Computed values

Task: estimate the r2SCAN+rVV10 result for AgS2Sc [P-3m1].
Answer: bulk modulus 82 GPa

Q: What does r2SCAN+rVV10 give for Hg3TaW2S6 [Amm2]?
A: The density is 9.15 g/cm³, the energy above competing phases is 26 meV/atom, the cohesive energy is 4.56 eV/atom and the states at Fermi level is 0.18 per eV per atom.

Q: What does r2SCAN meta-GGA give for BrO2Ta [P6/mmm]?
A: The shear modulus is 18 GPa and the Young's modulus is 46 GPa.

Task: estimate the TASK result for Ba8Be24O31 [C2].
Answer: computed band gap 3.1 eV

Q: What does r2SCAN meta-GGA give for ScHf4N4 [I4/m]?
A: The bulk modulus is 222 GPa.

Q: What does strained cells' stresses (r2SCAN+rVV10) give for CsPbSb [P63mc] (temperature: 600, bands: hse06, carriers: holes, doping: 19)?
A: The longitudinal modulus, as AMSET was given it is 37 GPa.

Q: What does r2SCAN meta-GGA give for CaNi2O4 [P21/m]?
A: The formation energy is -1.7 eV/atom.

Q: What does HSE06 hybrid DFT give for BCu2LaS4 [P3121]?
A: The computed least direct gap is 2.27 eV.

Task: estimate the r2SCAN+U result for CrFe2O6V [R3].
Answer: computed band gap 1.0 eV

Q: What does DFT (PBEsol) give for Te2Ti3 [I4/mmm]?
A: The formation energy is -0.6 eV/atom.

Q: What does r2SCANh give for WSiO5 [C2/c] (remark: without LO-TO splitting)?
A: The highest zone-center phonon frequency is 1128 cm-1.

Q: What does r2SCAN meta-GGA give for NOsW2 [P-6m2]?
A: The density is 18.91 g/cm³, the energy above competing phases is -38 meV/atom, the cohesive energy is 7.51 eV/atom and the states at Fermi level is 0.34 per eV per atom.

Q: What does r2SCANh give for AlAs2Li [Pca21]?
A: The static dielectric constant is 18.

Q: What does r2SCAN meta-GGA give for FeO2 [P42/mnm]?
A: The computed band gap is 0.9 eV.

Q: What does Boltzmann equation in PET-MAD, on a structure that the potential relaxed and DFT didn't give for Be2GeS4 [P-42m] (temperature: 300, grain: 20)?
A: The mean lattice thermal conductivity at 300 K by the Boltzmann equation in a learned potential is 30.45 W/(m K), the lattice thermal conductivity in its best direction at 300 K by the Boltzmann equation in a learned potential is 34.55 W/(m K), the lattice thermal conductivity in its worst direction at 300 K by the Boltzmann equation in a learned potential is 28.40 W/(m K), the ratio of the best direction's lattice thermal conductivity to the worst's at 300 K by the Boltzmann equation in a learned potential is 1.22, the mean lattice thermal conductivity with one isotope of each element at 300 K by the Boltzmann equation in a learned potential is 33.58 W/(m K) and the mean width of the phonons, as a share of their frequency, at 300 K by the Boltzmann equation in a learned potential is 0.50 %.

Q: What does r2SCAN meta-GGA give for TaNb2VIr4Ge4 [I-42m]?
A: The density is 11.70 g/cm³, the energy above competing phases is 8 meV/atom and the cohesive energy is 6.46 eV/atom.